HfWC (P3m1) by r²SCAN → formation energy from the elements -0.49 eV/atom
Pd$_{2}$CuIn (P$\bar{6}$m2) by PET-OMAD-S (machine-learned potential) → formation energy from the elements -0.14 eV/atom